Simulation summary

1. monoclinic MoTiTe4 (#11): DFT-LDA (remark: doubtful: it includes the strain energy of another functional's geometry) energy of formation -0.5 eV/atom
2. MgCu2GeTe4 (I-4): DFT (PBE) energy of formation -0.3 eV/atom
3. orthorhombic SiCO4 (#65): PBE+D3(BJ) energy of formation -0.9 eV/atom
4. orthorhombic AgMo (#65): AM05 energy of formation 0.5 eV/atom
5. orthorhombic CuMgOS (#47): DFT (PBE) energy of formation -0.8 eV/atom
6. tetragonal Ga2LuLaO6 (#123): DFT (PBEsol) energy of formation -2.5 eV/atom
7. rhombohedral PbMgPAs (#160): DFT (PBEsol) energy of formation 0.0 eV/atom
8. WHfS3Te (P3m1): rev-vdW-DF2 energy of formation -0.9 eV/atom